{"formula": "monoclinic CuIn₃Si₂", "sg": "#10", "xc": "r2SCAN", "heat of formation [eV atom⁻¹]": 0.20}
{"formula": "TiIrF5", "sg": "P4/nmm", "xc": "r2SCAN+U", "heat of formation [eV atom⁻¹]": -2.63}
{"formula": "MgNiMnO4", "sg": "Cmmm", "xc": "r2SCAN+U", "heat of formation [eV atom⁻¹]": -2.05}
{"formula": "orthorhombic CuOSi", "sg": "#21", "xc": "r2SCAN", "heat of formation [eV atom⁻¹]": -1.44}
{"formula": "monoclinic Rh₂Sb₃Y₃", "sg": "#11", "xc": "r2SCAN", "heat of formation [eV atom⁻¹]": -1.17}
{"formula": "tetragonal La₂MoO₆", "sg": "#121", "xc": "r2SCAN", "heat of formation [eV atom⁻¹]": -3.10}
{"formula": "orthorhombic As₂Ba₃Mn₂Te₂", "sg": "#62", "xc": "r2SCAN+rVV10", "heat of formation [eV atom⁻¹]": -1.28}
{"formula": "orthorhombic AlN₄Y₃", "sg": "#29", "xc": "r2SCAN", "heat of formation [eV atom⁻¹]": -1.82}
{"formula": "orthorhombic AgNbS₄Si", "sg": "#38", "xc": "r2SCAN+rVV10", "heat of formation [eV atom⁻¹]": -0.73}
{"formula": "monoclinic Bi₃Ni₃Ti₂", "sg": "#12", "xc": "r2SCAN+rVV10", "heat of formation [eV atom⁻¹]": -0.24}
{"formula": "monoclinic MoN₅W₂", "sg": "#8", "xc": "r2SCAN", "heat of formation [eV atom⁻¹]": -0.44}
{"formula": "ReO3-type calcium hexafluorozirconate", "xc": "SCAN", "heat of formation [eV atom⁻¹]": -4.13}
{"formula": "trigonal Bi₄Sn₂Te₉", "sg": "#164", "case": "spin polarization neglected", "xc": "r2SCAN+rVV10", "heat of formation [eV atom⁻¹]": -0.25}
{"formula": "orthorhombic Mg₃Na₂Pb₂", "sg": "#72", "xc": "r2SCAN", "heat of formation [eV atom⁻¹]": -0.23}
{"formula": "trigonal AlAs₂Ti", "sg": "#156", "xc": "r2SCAN+rVV10", "heat of formation [eV atom⁻¹]": -0.52}
{"formula": "orthorhombic CoGeNS₂", "sg": "#25", "xc": "r2SCAN+rVV10", "heat of formation [eV atom⁻¹]": -0.27}
{"formula": "trigonal As₃GaNi₃", "sg": "#156", "xc": "r2SCAN+rVV10", "heat of formation [eV atom⁻¹]": -0.29}
{"formula": "monoclinic P₄Ru₃", "sg": "#11", "xc": "r2SCAN+rVV10", "heat of formation [eV atom⁻¹]": -0.53}
{"formula": "monoclinic Al₄Bi₄Sc", "sg": "#14", "xc": "r2SCAN+rVV10", "heat of formation [eV atom⁻¹]": -0.17}
{"formula": "cubic Co₂GeLi", "sg": "#225", "xc": "r2SCAN", "heat of formation [eV atom⁻¹]": -0.07}
{"formula": "Sc4BN5", "sg": "C2", "xc": "r2SCAN", "heat of formation [eV atom⁻¹]": -1.93}
{"formula": "orthorhombic N₅NbSrZr₂", "sg": "#36", "xc": "r2SCAN", "heat of formation [eV atom⁻¹]": -1.56}
{"formula": "VTlH", "sg": "P4/nmm", "xc": "r2SCAN", "heat of formation [eV atom⁻¹]": -0.13}
{"formula": "monoclinic BaIn₂Se₆Zr", "sg": "#15", "xc": "r2SCAN", "heat of formation [eV atom⁻¹]": -1.27}
{"formula": "tetragonal CaSn₂Zn", "sg": "#129", "xc": "r2SCAN", "heat of formation [eV atom⁻¹]": -0.33}
{"formula": "rhombohedral Br₆GaHo", "sg": "#166", "xc": "r2SCAN+rVV10", "heat of formation [eV atom⁻¹]": -1.37}
{"formula": "orthorhombic AuBO₄Sn", "sg": "#63", "xc": "r2SCAN+rVV10", "heat of formation [eV atom⁻¹]": -1.50}
{"formula": "rhombohedral Al₄CoFe₂Rh", "sg": "#166", "xc": "PBEsol", "heat of formation [eV atom⁻¹]": -0.58}
{"formula": "triclinic K₁₄O₁₆P₄Se₃", "sg": "#1", "xc": "r2SCAN", "heat of formation [eV atom⁻¹]": -2.17}
{"formula": "monoclinic magnesium scandium sulfide (MgSc₂S₄)", "sg": "#12", "xc": "r2SCAN", "heat of formation [eV atom⁻¹]": -1.99}
{"formula": "tetragonal Ga₉Mg₁₇Ni₈O₁₇", "sg": "#123", "xc": "r2SCAN", "heat of formation [eV atom⁻¹]": -2.06}
{"formula": "tetragonal CuNi₂Pd₂", "sg": "#139", "xc": "r2SCAN", "heat of formation [eV atom⁻¹]": -0.02}